crystal & system & theory & remark & nuclear quadrupole coupling constant C_Q of ¹⁷O [MHz] \\
\hline
amorphous InGaZnO4 of low density (5.53 g/cm³) & O atom (bonded to 2 In, 1 Ga and 1 Zn; 3.96 Å from the defect) at interstitial H (charge -1; as a hydroxyl; nearest metals Ga at 2.4 Å, In at 2.6 Å, In at 2.7 Å, Ga at 2.7 Å and Ga at 2.9 Å) & LAK on r2SCAN geometries & such values missed their lab check; a learned potential made the glass; metals trap two of the electrons, and in HSE06 such forms are almost never as stable as charge +1 & -2.89 \\